DFT results

When HgCdMg₄S₆ [P2/m] is calculated with DFT-HSE06, the energy of formation is -1.15 eV/atom. When SrLaCu2Ga12 [I4/mmm] is calculated with GAM (remark: doubtful: it includes the strain energy of another functional's geometry), the energy of formation is -0.22 eV/atom. When NbSn₂Al₃Ca₃O₁₄ [P321] is calculated with revTPSS, the energy of formation is -2.57 eV/atom. When ZnSr₂NSb [P2₁/m] is calculated with SevenNet-0 (machine-learned potential), the energy of formation is -0.76 eV/atom. We ran DFT-PBEsol on La₆As₂SbBi₃ [C2/m] and found that its energy of formation is -1.23 eV/atom. We ran DFT-r2SCAN on Sc6Bi2SbSe3 [C2/m] and found that its energy of formation is -1.36 eV/atom. We ran SG4 on Sn₂ZrTe₆ [P-3m1] (remark: doubtful: it includes the strain energy of another functional's geometry) and found that its energy of formation is -0.35 eV/atom. We ran DFT-PBEsol on CuAgBr₆ [P312] and found that its energy of formation is -0.22 eV/atom. When Ti₃La₄O₁₂ [R-3] is calculated with DFT-HSE06, the energy of formation is -3.55 eV/atom. We ran DFT-PBEsol on ZrLi₃NaSe₂S₂ [Cmm2] and found that its energy of formation is -1.25 eV/atom. When NbTi₅ [Amm2] is calculated with BLYP (remark: doubtful: it includes the strain energy of another functional's geometry), the energy of formation is 0.04 eV/atom. When BiTi₂LaO₆ [I4mm] is calculated with DFT-PBEsol, the energy of formation is -2.58 eV/atom. We ran mBEEF on AlGa2NAs2 [Imm2] and found that its energy of formation is -0.40 eV/atom. When WHfS₄ [C2/m] is calculated with r2SCAN+D3(BJ), the energy of formation is -1.19 eV/atom. When Au5Zn4Ge [P4/mmm] is calculated with DFT-PBEsol, the energy of formation is -0.15 eV/atom. When RuSc₆Se₂ [P-62m] is calculated with MACE-MPA-0 (machine-learned potential), the energy of formation is -0.85 eV/atom. When CH₃Cl [Cmc2₁] is calculated with RPA@r2SCAN, the energy of formation is -0.28 eV/atom. We ran DFT-PBEsol on Ga₂MgSrBaSb₄ [Cm] and found that its energy of formation is -0.60 eV/atom. We ran DFT-PBEsol on MnTaVGe [F-43m] and found that its energy of formation is 0.04 eV/atom. We ran DFT-HSE06 on GaCu₂PtSc₄ [R-3m] and found that its energy of formation is -0.72 eV/atom. We ran DFT-PBEsol on Fe₂MnGe₃ [Cmmm] and found that its energy of formation is -0.20 eV/atom. We ran DFT (LDA) on A15 vanadium-gallium (FM spin arrangement) (remark: doubtful: it includes the strain energy of another functional's geometry) and found that its energy of formation is -0.20 eV/atom. We ran DFT-PBEsol on Cu₂BaO₃ [Cmmm] and found that its energy of formation is -1.33 eV/atom. We ran r2SCAN+rVV10 on SnSc₆GeSe₄ [C2/m] (remark: doubtful: it includes the strain energy of another functional's geometry) and found that its energy of formation is -1.52 eV/atom. We ran DFT-r2SCAN on PdRhSrO₆ [P312] and found that its energy of formation is -1.21 eV/atom. When In₂GaFe₅ [P4/mmm] is calculated with DFT-PBEsol, the energy of formation is 0.16 eV/atom. When NiSe5SF2 [P1] is calculated with rev-vdW-DF2, the energy of formation is -0.51 eV/atom. When AuAgCaSiTe₃Se [P1] is calculated with WC (remark: doubtful: it includes the strain energy of another functional's geometry), the energy of formation is -0.36 eV/atom. We ran PET-MAD-S 1.6 (machine-learned potential) on InAlMgS₂Te₂ [C2] and found that its energy of formation is -0.94 eV/atom. We ran DFT-HSE06 on Mo5W4Al [P4/mmm] and found that its energy of formation is 0.00 eV/atom. We ran vdW-DF3-opt2 on Ge5SiC4 [Imm2] (remark: doubtful: it includes the strain energy of another functional's geometry) and found that its energy of formation is 0.86 eV/atom. When ZnPb₂STe₂ [I4/mmm] is calculated with DFT-PBEsol, the energy of formation is -0.25 eV/atom.